According to PET-MAD-S 1.6 (machine-learned potential), Cs2La2SSe3 in P3m1 (-0.75% biaxial strain in the (0001) plane) has a strain-induced change in total energy of 0.899 meV per atom and a mean in-plane stress (negative in compression) of -0.554 GPa.

At the HSE06 hybrid DFT level, LiLaO2 in R-3m shows an atomic volume of 17.7 Å³ per atom.

According to r2SCAN meta-GGA, rhombohedral SnGe3Si2N8 in R-3m has an effective mass of electrons of 0.33 m_e.

According to GAM, monoclinic Pd2Te2IBr3 in Pm (remark: doubtful: it includes the strain energy of another functional's geometry) has a formation enthalpy of -0.29 eV/atom.

According to LDA (VWN), RuIrGa2 in P4/mmm (remark: doubtful: the average over energy may be far from the value at the Fermi level itself, and can even change the other way) has a density of electronic states g(E) within roughly 0.2 eV on either side of the Fermi level of 0.466 states/eV per atom.

According to r2SCAN meta-GGA, rhombohedral GaAlMg3S6 in R3m (remark: doubtful) has an average high-frequency dielectric constant of 5.324 and a n∞ (orientational average) of 2.307.

At the GGA-PBEsol level, ilmenite nickel titanium trioxide in R-3 (-1.5% uniaxial strain along [0001], other dimensions held) (remark: not the ground state) shows a largest local magnetic moment (spin contribution) of 1.498 μ_B, a strain-induced change in total energy of 1.934 meV per atom and a uniaxial stress (tension positive) of -4.263 GPa. Experimentally, unstrained NiTiO3 (ilmenite, R-3) has an ordered moment of 2.25 μB (for Ni).

At the PET-OMat-S (machine-learned potential) level, cubic ScLiC in F-43m shows a shear modulus (VRH average) of 62.16 GPa, an E_VRH of 158.0 GPa, an elastic stiffness constant C11 of 258.4 GPa, an elastic stiffness constant C12 of 42.95 GPa, an elastic stiffness constant C44 of 42.28 GPa and a Poisson's ratio (Hill) of 0.271.

According to DFT-LDA, La2PdNiSb2 in P-6m2 (remark: doubtful: it includes the strain energy of another functional's geometry) has a formation enthalpy of -0.97 eV/atom.

At the AM05 level, hexagonal Ni3ZrSi2 in P6/mmm shows a magnetic moment per atom of 0.00 μB/atom.

At the DFT-LDA level, CaGeC in P4/nmm shows an atomic volume of 16.7 Å³ per atom.

According to PET-OMat-S (machine-learned potential), Mo4AuC2As in P-6m2 has an elastic stiffness constant C44 of 82.19 GPa, a Poisson's ratio (Hill) of 0.336, an aggregate compressional wave velocity VP of 5.302 km/s, a transverse wave speed cT in a polycrystalline solid of 2.638 km/s and a Debye temperature derived from elastic moduli of 367.2 K.

At the r2SCAN meta-GGA level, monoclinic ordered Si0.75Ge0.25O2 in C2 shows a transverse wave speed cT in a polycrystalline solid of 3.595 km/s and a Debye temperature derived from elastic moduli of 472.8 K.

At the GGA-PBEsol level, RuAu3 in Pm-3m (on the lattice of RuPt3) (remark: without LO-TO splitting) shows an ω_max(Γ) of 226 1/cm.

According to HISS, CrB-type yttrium monosilicide has an atomic volume of 21.4 Å³ per atom.

According to DSH, tetragonal Al4PAs2Sb in P-42m has a theoretical lowest direct bandgap of 1.278 eV.

At the r2SCAN meta-GGA level, post-perovskite PtCaO3 shows a shear modulus (VRH average) of 80.14 GPa, an E_VRH of 207.8 GPa, a Poisson's ratio (Hill) of 0.296, an aggregate compressional wave velocity VP of 5.823 km/s, a transverse wave speed cT in a polycrystalline solid of 3.132 km/s and a Debye temperature derived from elastic moduli of 461.1 K.

According to r2SCAN meta-GGA, Cd4HgS5 in I-4 has an effective mass of electrons of 0.13 m_e.

According to GGA-PBEsol, rhombohedral Sn4CuPd2 in R-3m (+1.6% biaxial strain in the (10-10) plane) has a density of electronic states g(E) within roughly 0.2 eV on either side of the Fermi level of 0.379 states/eV per atom, a strain-induced change in total energy of 3.725 meV per atom and a mean in-plane stress (negative in compression) of 1.800 GPa.

At the vdW-DF-cx level, monoclinic GeSnTeSe in Cm shows an atomic volume of 27.4 Å³ per atom.

According to PBE0-1/3, monoclinic Cd2Ba4Sb3P in Cm has a theoretical band gap of 1.97 eV.

According to PET-MAD-S 1.6 (machine-learned potential), cubic cadmium peroxide in Pa-3 has a min. optical phonon freq. at Γ (imag. as negative) of 85.93 1/cm.

According to HSE06 hybrid DFT, tetragonal HgNa2SiS4 in I-42m (-4.5% uniaxial strain along [110]) (remark: without LO-TO splitting) has an ω_max(Γ) of 553 1/cm.

At the PBEsol+DMFT level, hexagonal InZnTi4N2 in P-6m2 shows a largest long-lived d-shell local moment in the paramagnetic state of 0.116 μ_B, a largest unscreened (instantaneous) d-shell local moment of 1.576 μ_B and a quasiparticle mass enhancement of 1.202.